Calculated properties

C14 Ta2Ni3Si | GGA-PBE | ρ: 11.99 g/cm^3 | cohesion energy: 6.32 eV/atom | D(EF): 1.35 per eV per atom
Li2RhB (P63/mmc) | r2SCAN meta-GGA | E_f: -0.22 eV/atom
GdNi3IrB (Cmmm) | r2SCAN meta-GGA | volume: 13.1 Å3/atom
Rb2MnTe2 (Ibam) | r2SCAN meta-GGA | net magnetic moment μ: 0.00 μB/atom
NbO2I (Pnma) | HSE06 hybrid DFT | calculated direct gap Eg^dir: 2.16 eV
Li2Ce2Bi3 (R-3m) | GGA-PBE | volume: 30.3 Å3/atom
Pb2FeVO6 (P4/mmm) | r²SCAN+U | ρ: 8.43 g/cm^3 | D(EF): 0.02 per eV per atom
Fe2TeO5 (P21) | r²SCAN+rVV10 | calculated direct gap Eg^dir: 1.25 eV